Calculations on H hopping between interstitial positions in VC (Fm-3m) with RPBE on rescaled r2SCAN geometries (remark: not checked against measurements; run without spin, though r2SCAN would give the crystal moments) yield a migration barrier for 3D diffusion without ZPE correction of 0.36 eV and an energy barrier to diffusion in 3D with zero-point vibrational energy from r2SCAN of 0.24 eV.
Calculations on O migration by the interstitial mechanism in TaC (Fm-3m) with RPBE on rescaled r2SCAN geometries (remark: not checked against measurements) yield a migration barrier for 3D diffusion without ZPE correction of 0.88 eV and an energy barrier to diffusion in 3D with zero-point vibrational energy from r2SCAN of 0.84 eV.
Calculations on He hopping between interstitial positions in Mo (Im-3m) with r2SCAN (remark: not checked against measurements) yield a migration barrier for 3D diffusion without ZPE correction of 0.08 eV and an Em (3D diffusion, with ZPE) of 0.07 eV.
With r2SCAN, we obtain for B hopping between interstitial positions in Ir (Fm-3m) (remark: this method missed its lab check on diffusivities) a migration barrier for 3D diffusion without ZPE correction of 2.37 eV and an Em (3D diffusion, with ZPE) of 2.34 eV.
Calculations on Ar hopping between interstitial positions in RuAl (Pm-3m) with r2SCAN+rVV10 on rescaled r2SCAN geometries (remark: not checked against measurements; the small cell strains the interstitial, raising its energy; the small cell strains the saddle, raising its energy; the barrier differs much at the rougher settings that chose the path) yield a migration barrier for 3D diffusion without ZPE correction of 0.08 eV and an energy barrier to diffusion in 3D with zero-point vibrational energy from r2SCAN of 0.07 eV.
Calculations on Ar migration by the interstitial mechanism in CuAl2 (I4/mcm) with r2SCAN+rVV10 on rescaled r2SCAN geometries (remark: not checked against measurements; the small cell strains the interstitial, raising its energy; the small cell strains the saddle, raising its energy) yield a migration barrier for 3D diffusion without ZPE correction of 1.95 eV and an energy barrier to diffusion in 3D with zero-point vibrational energy from r2SCAN of 1.94 eV.
With r2SCAN+rVV10 on rescaled r2SCAN geometries, we obtain for H migration by the interstitial mechanism in Cu (Fm-3m) (remark: the same calculation in r2SCAN missed its lab check on activation energies) a migration barrier for 3D diffusion without ZPE correction of 0.39 eV and an energy barrier to diffusion in 3D with zero-point vibrational energy from r2SCAN of 0.43 eV.
With r2SCAN+rVV10 on rescaled r2SCAN geometries, we obtain for P hopping between interstitial positions in Rh (Fm-3m) (remark: not checked against measurements; the small cell strains the saddle, raising its energy) a migration barrier for 3D diffusion without ZPE correction of 2.17 eV and an energy barrier to diffusion in 3D with zero-point vibrational energy from r2SCAN of 2.15 eV.